Simulation summary

| compound | space group | system | theory | substitution energy [eV] |
|---|---|---|---|---|
| Ba2Pd4SbBi3 | C222 | Ge substituting for Bi (4-fold site), 1 in 9 | HSE06 hybrid DFT | 0.01 |